| Crystal | Space group | Theory | Result |
|---|---|---|---|
| Li3PS4 | I-42m | an optimally tuned hybrid (PBE-based) | calculated excess of the least direct gap over the band gap, by the optimally tuned hybrid 0.00 eV; tuned share of exact exchange at short range 35.8 %; spread of the Wannier function that it's tuned on 3.01 Å² |
| calcium aluminum arsenide Ca3AlAs3 | Pnma, orthorhombic | an optimally tuned hybrid (PBE-based, with a spin-orbit correction) | calculated excess of the least direct gap over the band gap, by the optimally tuned hybrid 0.00 eV |